rhombohedral LaY4N5(11-20) surface (space group R-3m), 7.0 Å thick by r2SCAN+rVV10 -> electron affinity 1.71 eV
PdSe2 (space group Pbca), neutral Se interstitial, 24-atom cell, Se-rich by PET-OMAD-S (machine-learned potential) (remark: doubtful: it includes the strain energy of another functional's geometry) -> formation energy 2.64 eV
rhombohedral CoFe(11-20) surface (space group R-3m), 8.7 Å thick by PBEsol -> work function 4.33 eV
monoclinic Ba4Si5Ge3 (space group C2) by PBEsol -> mean distance from Ge to its 3 nearest neighbours 2.562 Å, mean distance from Si to its 3 nearest neighbours 2.522 Å
monoclinic Al4Ga2NP2As3 (space group Cm) by HSE06 -> theoretical band gap 0.73 eV
tetragonal Ge(101) surface (space group I4/mmm), H-capped slab of thickness 10.3 Å by HSEsol -> theoretical smallest direct gap 1.911 eV
orthorhombic Nb2SC(010) surface (space group Imm2), 9.5 Å thick by BLYP (remark: doubtful: it includes the strain energy of another functional's geometry) -> surface energy 1.80 J/m²
karrooite (MgTi2O5) (space group Cmcm), (001) surface, 10.1 Å film by PBE -> ionization energy 6.11 eV
Hf3ZrO8 (space group P21) by LDA (remark: doubtful: it includes the strain energy of another functional's geometry) -> energy of mixing from HfO2 and ZrO2 in the Pbca structure 0.338 meV/atom
tetragonal Hf2Cd(001) surface (space group I4/mmm), 13.7 Å thick by PBE -> density of states within about 0.2 eV of the Fermi level 1.183 states/eV per atom
tetragonal Co2HfSi2(100) surface (space group I4/mmm), 5.5 Å thick by PBEsol -> density of states within about 0.2 eV of the Fermi level 1.021 states/eV per atom
orthorhombic VTa2NbO8 (space group Cmm2) by PBE -> lattice constant a 6.778 Å, lattice constant b 6.850 Å, lattice constant c 6.049 Å, density 7.494 g/cm³, mean distance to the nearest neighbour 2.011 Å, mean distance from Ta to its 6 nearest neighbours 2.023 Å